DFT results

Q: What does r2SCAN give for Co5Al (C2/m)?
A: The magnetization is 1.53 T and the spin polarization at the Fermi level is -66 %.